Hf$_3$S$_5$Te [P31m, No. 157], point defect V$_{Hf}$ (q = 0), 54-atom host supercell; rVV10 (remark: doubtful: the moment doesn't fit the electron count, so bands are partly filled on this k-mesh); total spin moment per cell 0.505 Bohr magnetons; maximum local spin moment 0.358 Bohr magnetons
Al$_2$Au$_8$Mg [P$\bar{1}$, No. 2], point defect Mg$_{Al}$ (q = 0), 33-atom host supercell; DFT (r2SCAN); average nearest-neighbor outward relaxation at the defect site 0.065 angstrom; maximum host-atom displacement 0.234 angstrom